Computed values

Sr2GeSe4(100) [Ama2] covered by GeTe(110) [Fm-3m], coincidence cell 2; r²SCAN+rVV10; ideal work of separation: 0.509 J/m2; shortest distance across the interface: 2.57 Å; interfacial dipole shift: 1.30 eV
SrSiO3(10-1) [C2/c] covered by Pt(111) [Fm-3m]; r²SCAN+rVV10 (remark: this method failed a lab check: work of separation); ideal work of separation: 0.843 J/m2
Ni(001) on a baddeleyite-structured HfO2(−111) substrate; r²SCAN+rVV10 (remark: this method failed a lab check: a work of adhesion's change between two substrates); ideal work of separation: 1.67 J/m2; min(W_sep, 2γ_metal): 1.67 J/m2; equilibrium contact angle: 115 deg
Cu(001) on a TeO2(101) substrate; r²SCAN+rVV10 (remark: this method failed a lab check: a work of adhesion's change between two substrates); ideal work of separation: 0.850 J/m2; min(W_sep, 2γ_metal): 0.853 J/m2; equilibrium contact angle: 125 deg